crystal; space group; functional; result; measured
Sc3VO6; R-3; r²SCAN+U+rVV10; calculated smallest direct band-gap energy Eg,dir 1.39 eV; -
α-magnesium chloride; R-3m, rhombohedral; HSE06 hybrid DFT; calculated smallest direct band-gap energy Eg,dir 7.01 eV; band gap = 9.2 eV
rock-salt calcium telluride; Fm-3m, cubic; HSE06 hybrid DFT; calculated smallest direct band-gap energy Eg,dir 3.51 eV; -
AgMg2InTe4; I-4, tetragonal; r²SCAN+rVV10; calculated smallest direct band-gap energy Eg,dir 1.50 eV; -
CuInSiTe4; I-4, tetragonal; HSE06 hybrid DFT; "calculated smallest direct band-gap energy Eg,dir 1.90 eV; calculated band gap with SOC 1.49 eV"; -
famatinite (Cu3SbS4); -; HSE06 hybrid DFT; calculated smallest direct band-gap energy Eg,dir 0.42 eV; band gap = 0.74 eV (famatinite, 298 K)
cubic manganese hexafluorozirconate; -; HSE06 hybrid DFT; calculated smallest direct band-gap energy Eg,dir 5.80 eV; -
BaTa6O16; Amm2, orthorhombic; HSE06 hybrid DFT; "calculated smallest direct band-gap energy Eg,dir 4.44 eV; calculated band gap with SOC 3.71 eV"; -